Computed values

GeSb2STe3, sheet, +3% uniaxial strain in its plane, at right angles to a shortest lattice vector / r²SCAN (remark: doubtful) / valence band maximum below the vacuum level: 5.16 eV
WMoS4, sheet, +1.5% biaxial strain in its plane / GGA-PBEsol / valence band maximum below the vacuum level: 5.84 eV
HfSn2S5Se, sheet, +0.75% biaxial strain in its plane / SCAN (remark: doubtful) / valence band maximum below the vacuum level: 6.73 eV
InBr3, sheet / r²SCAN / valence band maximum below the vacuum level: 7.68 eV
ScSbSeTe2, sheet / HSE (remark: doubtful) / valence band maximum below the vacuum level: 4.57 eV
MoO3, sheet, +1% uniaxial strain in its plane, at right angles to a shortest lattice vector / r²SCAN / valence band maximum below the vacuum level: 8.99 eV
ordered Mo0.5W0.5Se2, sheet / LDA / valence band maximum below the vacuum level: 5.46 eV
ordered Sn3Mg0.5Zn0.5O4, sheet, +1% biaxial strain in its plane / GGA-PBEsol (remark: doubtful) / valence band maximum below the vacuum level: 4.86 eV